Computed values

At the optB86b-vdW on r2SCAN geometries level, Mg diffusing by the vacancy mechanism in VN (vanadium(III) nitride) in P-6m2 (occupying the V lattice site, associated with a missing V atom) (remark: not checked against measurements; a structure wasn't relaxed in its final electronic state) shows a solute–vacancy binding energy (positive = attractive) of 0.62 eV.
At the r2SCAN level, Ge migration by the vacancy mechanism in IrSi in Pnma (on Si's site, paired with a vacancy of Si, axes b < a < c) (remark: not checked against measurements) shows a solute–vacancy binding energy (positive = attractive) of 0.10 eV.